First-principles data

barium chromate(VI) (BaCrO4) (space group Cmcm) / hybrid DFT (HSE06) / computed band gap: 4.15 eV [experiment: BaCrO4 (Pnma): band gap = 2.6 eV]
cadmium(II) oxide (CdO), thin (101)-oriented layer, about 10 Å thick, with Mg for the outermost Cd / hybrid DFT (HSE06) / computed band gap: 2.29 eV
WReSe2S2, 2D sheet / optB88-vdW / computed band gap: 0.00 eV
Li2MgTiO4 (space group I-4m2), (100) surface, 10.1 Å film / hybrid DFT (HSE06) / computed band gap: 3.63 eV
CaMgAu2 (space group R-3m) / mBEEF / computed band gap: 0.00 eV
TaNbP2 (space group Pc), (010) surface plane, 9.4 Å film / DFT (PBEsol) / computed band gap: 0.00 eV
CaLa4N4 (space group I4/m) / WC / computed band gap: 0.00 eV
TaNbPd4 (space group Cmmm) / DFT (r2SCAN) / computed band gap: 0.00 eV
Rb4KI5 (space group I4/mmm), (110) surface plane, 14.5 Å film / DFT (r2SCAN) / computed band gap: 4.55 eV
CsKSr2Bi2 (space group P4mm) / DFT (r2SCAN) / computed band gap: 1.02 eV
GaSBr (space group Pmn21), sheet, 3 layers / HISS+SOC / computed band gap: 3.95 eV
Mn2AgAl3 (space group P4/mmm) / hybrid DFT (HSE06) / computed band gap: 0.00 eV
V3Al (space group P4/mmm), (110) surface plane, 4.3 Å film / DFT (LDA) / computed band gap: 0.00 eV [experiment: bulk V3Al (phase not stated): band gap = 0 eV (a metal, no gap)]
Cd2Si2AsP3 (space group C2) / HISS / computed band gap: 2.17 eV
V2MnPd8, thin (100)-oriented layer, about 13 Å thick (on the ordered crystal's own axes) / HSE12s / computed band gap: 0.00 eV
zincblende indium(III) phosphide / WC / computed band gap: 0.50 eV [experiment: band gap = 1.35 eV (300 K)]